fluorinated monoclinic HfO$_{2}$(001) surface with 7.6 bridging F atoms per nm², F atom (bonded to Hf of the surface; F-surface Hf 2.01 Å) of reacted NF3 (split into NO (with O from the slab, with no bond to the surface) and 3 × F (on Hf)), at a coverage of 0.95/nm²
functional: PBEsol ΔSCF on r2SCAN+rVV10 geometries
remark: not checked against measurements; one of several forms of this termination; the surface is metastable, as it has a lower form; other products may be lower
ΔBE(F 1s) vs. F bonded to N in NF$_{3}$(g): -4.98 eV

4H-SiC (P63mc), Sc on Si's site next to interstitial F, 4H polytype, charge 0, on the C site with 4 Si at 1.89 Å and the Si site with 4 C at 1.88 to 1.89 Å, atom: F with 1 C at 1.43 Å and 1 Sc at 1.87 Å, part of the defect
functional: r2SCAN ΔSCF
remark: such values missed their lab check, which had only other elements
F 1s XPS chemical shift vs. F on the C site (q = +1): -0.62 eV
initial-state contribution to the F 1s core-level shift relative to substitutional F on the C site in charge state +1: -0.60 eV
F 1s XPS shift due to final-state effects (referenced to fluorine substituting for carbon in the +1 charge state): -0.02 eV

non-crystalline Si$_{3}$N$_{4}$ with 4.3 F and 4.3 NH terminations per nm², F atom (bonded to W; one of 6 alike) of intact adsorbed WF6, at a coverage of 0.86/nm²
functional: HSE06 ΔSCF on r2SCAN+rVV10 geometries
remark: not checked against measurements; one small patch, and a learned potential made the glass; the surface is metastable, as it has a lower form; at best metastable, as a reacted form is lower; less sure, as electrons probably drifted into a level that the hole pulls down
ΔBE(F 1s) vs. F bonded to W in WF$_{6}$(g): -2.98 eV

hydroxylated monoclinic ZrO$_{2}$($\bar{1}$11) surface (4.5 bridging OH/nm²), F atom (bonded to Xe, and to Zr of the surface) of intact adsorbed XeF2, at a coverage of 0.75/nm²
functional: r2SCAN ΔSCF on r2SCAN+rVV10 geometries
remark: not checked against measurements; at best metastable, as a reacted form is lower; less sure, as electrons probably drifted into a level that the hole pulls down
ΔBE(F 1s) vs. F bonded to Xe in XeF$_{2}$(g): -1.46 eV
final-state relaxation contribution to the F 1s chemical shift from fluorine bonded to xenon in the free XeF$_{2}$ molecule: -1.96 eV